Task: estimate the revTPSS result for Ni7PtSi8 [P-1].
Answer: volumetric mass density 7.11 g/cc and N(EF) 0.27 per eV per atom

Task: estimate the r2SCAN+rVV10 result for Pt3Sn2OsTe6 [P-3m1].
Answer: total magnetic moment per atom 0.00 Bohr magnetons per atom